Simulation summary

| formula | space group | system | theory | result |
|---|---|---|---|---|
| ScTeS | Cmcm | neutral Sc vacancy, 36-atom cell | DFT (r2SCAN) | density of states within about 0.4 eV of the Fermi level 0.223 states/eV per atom |
| Hf2 N4 Nb1 V1 | #8 | - | r2SCAN+SOC | density of states within about 0.4 eV of the Fermi level 0.248 states/eV per atom |
| Zr2N2Te | P-3m1 | - | hybrid DFT (HSE06) | theoretical band gap 0.00 eV |
| Cl6 Li1 Mn2 Na1 | #146 | - | DFT (LDA) | formation energy -1.41 eV per atom |